First-principles data

At the optB88-vdW level, LaYPS (R3m) shows a cell volume per atom of 24.2 Å3/atom.

At the r2SCAN+D3(BJ) level, Hg2Zn3Se4Te (R3m) (at 4 GPa) shows a cell volume per atom of 24.5 Å3/atom.

According to HSE12s, Au$_{3}$InBi$_{2}$ (I4/mmm) has a cell volume per atom of 25.0 Å3/atom.

According to OFR2, Pd5Ni (P4/mmm) has a cell volume per atom of 14.0 Å3/atom.